RhNiMgGe (F-43m) / r²SCAN / interband ε2 (3 eV): 11 / interband ε2 (5 eV): 7.4
C13H13NO2 (Cc) / r2SCAN+rVV10 / electrons per atom (filled shells, N 2p): 3.4 / band centre from the valence band top (filled shells, N 2p): -4.55 eV
ZnSrS<sub>2</sub> (Pnma) / r²SCAN / volume: 23.7 Å³/atom
LuRbSe<sub>2</sub> (P6<sub>3</sub>/mmc) / r2SCAN+rVV10 shifted to the HSE06 gap / refractive index at 589 nm (across c): 2.46 / refractive index at 589 nm (along c): 2.34
MgZr5Zn4 (P4/mmm) / r²SCAN / states at the Fermi level per eV per atom of its element (Zr 4d): 0.35 / states at the Fermi level per eV per atom of its element (Zn 3d): 0.005
V2NiAu (P4/mmm) / r²SCAN / quadrupole coupling size (Ni): 4.04 MHz / highest NQR line (Ni): 2.02 MHz
Ga<sub>6</sub>CuRh<sub>5</sub> (Immm) / r²SCAN / nearest neighbours (Cu–Ga): 2.58 Å / nearest neighbours (Rh–Ga): 2.58 Å
Au<sub>4</sub>YLa<sub>3</sub> (P4/mmm) / r²SCAN / permittivity at 633 nm (ε1): -4.5 / permittivity at 633 nm (ε2): 15